compound, symmetry, system, functional, result
PmCu3, P63/mmc, -, isotropic Eliashberg theory in r2SCAN, superconducting T_c within the isotropic approximation to Eliashberg theory 1.6 K
Ta8Os, R-3, spin-orbit: if heavy, "Eliashberg theory (on r2SCAN's linear response, with PBEsol's spin-orbit correction)", "superconducting T_c within the isotropic approximation to Eliashberg theory 2.3 K; anisotropic Migdal–Eliashberg critical temperature T_c (r²SCAN, SOC-corrected where applicable) 2.4 K; electron-phonon coupling strength 0.60; logarithmic moment ω_log of the Eliashberg spectral function at the r2SCAN level, after any spin-orbit correction 14.0 meV; linear specific heat coefficient γ_el (r2SCAN, incl. any SOC correction) 32.76 mJ/(mol K²); intrinsic London penetration depth from r²SCAN, with any correction for spin-orbit coupling 48 nm"
Ti2V3C4, C2/m, -, isotropic Eliashberg theory in r2SCAN, superconducting T_c within the isotropic approximation to Eliashberg theory 0.0 K
Y4MgAg3, Pmmm, -, isotropic Eliashberg theory in r2SCAN, superconducting T_c within the isotropic approximation to Eliashberg theory 0.6 K